1. natrite (Na2CO3), CB electrons: HSE06 + spin-orbit coupling highest power factor over relaxation time (300 K) 3.3 ×10¹⁰ W/(m K² s), highest power factor over relaxation time (600 K) 9.1 ×10¹⁰ W/(m K² s), highest power factor over relaxation time (900 K) 16 ×10¹⁰ W/(m K² s)
2. AlSiS (space group R-3m): r²SCAN+rVV10 nearest neighbours (Si–Si) 2.30 Å, nearest neighbours (Al–S) 2.34 Å
3. TiBe (space group Pm-3m), electrons: r²SCAN + spin-orbit coupling (remark: The undoped crystal's own electrons and holes change the coefficient by 10 μV/K or more up to 10²¹ per cm³ at 300 K, up to 10²¹ at 600 K and up to 10²¹ at 900 K, and the second set's often at heavier doping and lower temperature too. Those values, of which some even have their sign reversed, hang on the overlap, and on giving electrons and holes the same relaxation time. HSE06 gives these bands no gap) Seebeck coefficient at 600 K (doping 1e+18 per cm³) 29 μV/K, Seebeck coefficient at 600 K (doping 1e+19 per cm³) 28 μV/K, Seebeck coefficient at 600 K (doping 1e+20 per cm³) 27 μV/K, Seebeck coefficient at 600 K (doping 1e+21 per cm³) 8 μV/K
4. ZnMnTi(PO4)3 (space group Cc), at 300 K: r²SCAN+U frequency below which heat is carried (50%) 109 cm-1, frequency below which heat is carried (90%) 426 cm-1
5. strontium manganese oxide SrMn6O11 (space group Cmc21): r²SCAN+U rms displacement along one axis at 0 K (Sr) 0.043 Å, rms displacement along one axis at 0 K (Mn) 0.037 Å, rms displacement along one axis at 0 K (O) 0.054 Å
6. thulium vanadium oxide TmVO3 (space group Pnma): r²SCAN+U and HSE06 static dielectric constant 18.3
7. Mg2TeO5 (space group C2/c): r2SCAN rms displacement at 298 K (Mg, a) 0.072 Å, rms displacement at 298 K (Mg, b) 0.072 Å, rms displacement at 298 K (Mg, c) 0.080 Å, rms displacement at 298 K (Te, a) 0.057 Å, rms displacement at 298 K (Te, b) 0.051 Å, rms displacement at 298 K (Te, c) 0.054 Å
8. potassium yttrium copper oxide KYCu2O4 (space group P4/mmm), at 300 K: r2SCAN lattice thermal conductivity (a) 13 W/(m K), lattice thermal conductivity (b) 13 W/(m K), lattice thermal conductivity (c) 2.3 W/(m K)
9. indium ruthenium oxide InRuO4 (space group P21/c), at 300 K: r2SCAN frequency below which heat is carried in 100 nm grains (50%) 108 cm-1, frequency below which heat is carried in 100 nm grains (90%) 244 cm-1
10. SrZrTeO6 (space group P-31c), CB electrons: HSE06 + spin-orbit coupling Seebeck coefficient at 300 K (doping 1e+18 per cm³) -489 μV/K, Seebeck coefficient at 300 K (doping 1e+19 per cm³) -296 μV/K, Seebeck coefficient at 300 K (doping 1e+20 per cm³) -136 μV/K, Seebeck coefficient at 300 K (doping 1e+21 per cm³) -37 μV/K
11. ordered Ga0.5Al0.5Sb (space group I-42d), hole-type charge carriers: HSE06 + spin-orbit coupling Seebeck coefficient at 300 K (doping 1e+18 per cm³) 406 μV/K, Seebeck coefficient at 300 K (doping 1e+19 per cm³) 218 μV/K, Seebeck coefficient at 300 K (doping 1e+20 per cm³) 76 μV/K, Seebeck coefficient at 300 K (doping 1e+21 per cm³) 26 μV/K
12. half-Heusler ScNiSb: r2SCAN highest mode slope 4.0 cm-1/GPa, highest mode Gruneisen parameter 1.83, least Gruneisen parameter of modes from 50 cm-1 1.83, bulk modulus 113 GPa